CdI₂, 2D form, biaxial strain ε_∥ = +1% by r²SCAN → electron affinity 3.75 eV
MoTe2, sheet by r2SCAN+rVV10 → electron affinity 3.97 eV
(112̄0)-oriented SnGe₂Se₃ surface [P3m1, trigonal], film 6.0 angstroms in thickness by HSE06 → electron affinity 4.02 eV
(100)-oriented Si surface [C2/m, monoclinic], slab thickness 10.4 Å, H-passivated by PBE → electron affinity 3.72 eV
(010)-oriented In₃GaP₄ surface [Cm, monoclinic], film 10.2 angstroms in thickness by HSE06 → electron affinity 3.91 eV
(112̄0)-oriented AgBiAsI surface [R3m, rhombohedral], film 10.4 angstroms in thickness by PBE+D3(BJ) (remark: doubtful: the cells may differ in a second way, such as a distortion that only some of them made, so their differences needn't come from the stated change) → electron affinity 4.33 eV
BiSb₃Te₆ [Pm, monoclinic], 2D form, 2L by HSE06+D3(BJ) → electron affinity 4.25 eV
ZrO2 [Pca21], (100) surface, 5.3 Å film by LDA → electron affinity 4.00 eV [expt.: ZrO2 (phase not stated): electron affinity 2.4 eV]
(112̄0)-oriented 15R-ZnS surface [R3m, rhombohedral], film 3.8 angstroms in thickness by PBE → electron affinity 3.22 eV [expt.: ZnS (zincblende, F-43m): electron affinity 3.9 eV]
(100)-oriented In₂AlAs₃ surface [I4̄m2, tetragonal], film 8.4 angstroms in thickness by PBE → electron affinity 3.96 eV
HPbOBr [Pnma], (100) surface, 7.3 Å film by HSE06@PBE → electron affinity 3.37 eV
(110)-oriented zinc-blende GaAs surface [F4̄3m, cubic], film 6.1 angstroms in thickness by PBE → electron affinity 4.66 eV [expt.: electron affinity 4.07 eV (single crystal, (110) face, photoelectric threshold minus gap)]
(110)-oriented zinc-blende CdSe surface, film 11.0 angstroms in thickness by PBE → electron affinity 4.48 eV [expt.: CdSe (P63mc): electron affinity 4.95 eV (approximate value)]
HfZrS₄ [C2/m, monoclinic], 2D form, 1 layer thick by HSE06@PBE → electron affinity 4.82 eV
Bi₂Te₃ [R3̄m, rhombohedral], 2D form, 2L by PBE+D3(BJ) → electron affinity 4.40 eV [expt.: Bi2Te3 (R-3m): electron affinity 5.2 eV]
alpha-SnO [P4/nmm], sheet, 2 layers by LDA → electron affinity 3.52 eV [expt.: SnO (P4/nmm): electron affinity 3.8 eV (printed film about 4 nm thick, UPS)]